First-principles data

formula; space group; system; functional; result
Mg2ScSn; P4/mmm, tetragonal; neutral Sc vacancy (V(Sc)), 32 atoms/cell; DFT (r2SCAN); "mean outward relaxation of the nearest neighbours around the defect -0.076 Å; largest atomic shift in the host crystal 0.146 Å"
Fe4Ni(10-11) slab; R-3m, rhombohedral; 6.3 Å slab; EAM (force field); surface energy per unit area 1.63 J/m^2